At the DFT (PBEsol) level, RuSi2Al6 [P-62m] shows an elastic stiffness coefficient c33 of 153.7 GPa, an elastic stiffness coefficient c44 of 54.25 GPa, a Voigt-Reuss-Hill Poisson ratio ν_VRH of 0.267, a longitudinal wave speed cL in a polycrystal of 7.041 km s⁻¹, a polycrystalline transverse sound velocity of 3.971 km s⁻¹ and a Debye temperature ΘD from the average sound velocity of 524.9 K.
At the HISS+SOC level, ordered Ba3Mg0.5Zn0.5S4 [R32, #155] shows an elastic stiffness coefficient c33 of 75.77 GPa, an elastic stiffness coefficient c44 of 20.96 GPa, a Voigt-Reuss-Hill Poisson ratio ν_VRH of 0.268, a longitudinal wave speed cL in a polycrystal of 4.321 km s⁻¹, a polycrystalline transverse sound velocity of 2.433 km s⁻¹ and a Debye temperature ΘD from the average sound velocity of 261.3 K.